compound & symmetry & system & theory & remark & result \\
\hline
Si2N2O & Cmc21 & Cr on Si's site, charge 0, spin 1, about C1 symmetry, nucleus: N with 2 Si at 1.71 Å and 1 Cr at 1.83 Å, 1.83 Å from the atom with the most spin & PBEsol on HSE06 geometries & - & isotropic part of the nitrogen-14 hyperfine tensor -4.14 MHz; nitrogen-14 anisotropic hyperfine parameter (A∥ − a)/2 -0.87 MHz; CQ(¹⁴N) -1.27 MHz; Voronoi spin population of the atom 0.044 electrons \\
beta-silicon nitride & P6₃/m & palladium-on-silicon substitution, charge -3, spin 1/2, about C1 symmetry, nucleus: N with 3 Si at 1.72 to 1.77 Å, 4.73 Å from the atom with the most spin & PBEsol on HSE06 geometries & - & isotropic part of the nitrogen-14 hyperfine tensor 4.79 MHz; nitrogen-14 anisotropic hyperfine parameter (A∥ − a)/2 0.72 MHz; CQ(¹⁴N) -2.18 MHz; Voronoi spin population of the atom 0.015 electrons \\
wurtzite gallium nitride & P6₃mc & interstitial fluorine complexed with a cadmium-on-gallium substitution, charge -1, spin 1/2, about C1 symmetry, nucleus: N with 3 Ga at 1.88 to 2.02 Å and 1 Cd at 2.52 Å, with the most spin & PBEsol on HSE06 geometries & - & isotropic part of the nitrogen-14 hyperfine tensor 17.6 MHz; nitrogen-14 anisotropic hyperfine parameter (A∥ − a)/2 26.9 MHz; CQ(¹⁴N) 3.25 MHz; Voronoi spin population of the atom 0.572 electrons \\
wurtzite AlN & P63mc & Ca on Al's site next to S on N's site, charge +1, spin 1/2, about Cs symmetry, nucleus: N with 4 Al at 1.86 to 1.91 Å, 2.78 Å from the atom with the most spin, mean of 2 alike & PBEsol on HSE06 geometries & - & isotropic part of the nitrogen-14 hyperfine tensor 2.22 MHz; nitrogen-14 anisotropic hyperfine parameter (A∥ − a)/2 3.65 MHz; CQ(¹⁴N) 0.06 MHz; Voronoi spin population of the atom 0.068 electrons \\
HfZrO4 & Pc & Al on Zr's site next to N on O's site, polar orthorhombic phase, Hf and Zr in alternate (001) planes, charge +1, spin 1/2, on the O site with 1 Hf and 2 Zr at a mean 2.11 Å, about C1 symmetry, nucleus: N with 1 O at 1.41 Å, 1 Al at 1.93 Å and 1 Hf at 2.34 Å, part of the defect and with the most spin & r2SCAN on HSE06 geometries & in a test radical the isotropic part was over 25% off the all-electron value & isotropic part of the nitrogen-14 hyperfine tensor 59.5 MHz; nitrogen-14 anisotropic hyperfine parameter (A∥ − a)/2 42.5 MHz \\
c-boron nitride & - & magnesium-on-boron substitution, charge +1, spin 1, about C3v symmetry, nucleus: N with 4 B at 1.55 to 1.57 Å, 2.37 Å from the atom with the most spin, mean of 6 alike & r2SCAN on HSE06 geometries & probably depends on the cell's size; in a test radical the isotropic part was over 25% off the all-electron value & isotropic part of the nitrogen-14 hyperfine tensor 2.25 MHz; nitrogen-14 anisotropic hyperfine parameter (A∥ − a)/2 1.52 MHz \\
sapphire (alumina) & - & nitrogen-on-oxygen substitution complexed with a magnesium-on-aluminum substitution, charge -1, spin 1/2, about C1 symmetry, nucleus: N with 3 Al at 1.86 to 1.96 Å and 1 Mg at 2.18 Å, part of the defect and with the most spin & PBEsol on HSE06 geometries & - & isotropic part of the nitrogen-14 hyperfine tensor 16.0 MHz; nitrogen-14 anisotropic hyperfine parameter (A∥ − a)/2 35.9 MHz; CQ(¹⁴N) 5.85 MHz; Voronoi spin population of the atom 0.776 electrons \\
periclase (magnesium oxide) & - & missing magnesium atom complexed with a nitrogen-on-oxygen substitution, charge +1, spin 1, about Cs symmetry, nucleus: N with 1 O at 1.30 Å and 1 Mg at 2.17 Å, part of the defect and with the most spin & DD-PBE0 on HSE06 geometries & - & isotropic part of the nitrogen-14 hyperfine tensor 41.7 MHz; nitrogen-14 anisotropic hyperfine parameter (A∥ − a)/2 -20.9 MHz; CQ(¹⁴N) 2.41 MHz; Voronoi spin population of the atom 1.432 electrons \\